Simulation summary

mBEEF run on (110) NbNiSn surface (space group F-43m), 6.3 Å thick film finished: near-Fermi-level density of states (DOS, window half-width ≈ 0.2 eV) = 0.568 states/eV per atom
MACE-MPA-0+D3(BJ) (machine-learned potential) run on CdHg2S3 (space group I-4m2) finished: V/N = 25.8 A^3/atom
HSE06 run on Ba3Si6N2O12 (space group P-3), As dopant on a N site (As_{N}), 1/4 substitution (remark: doubtful: two programs disagree under PBEsol) finished: substitution energy E_sub = 5.64 eV
LDA run on IrSF, sheet finished: theoretical max. energy gap near E_F = 1.750 eV, theoretical HOMO-LUMO gap = 1.750 eV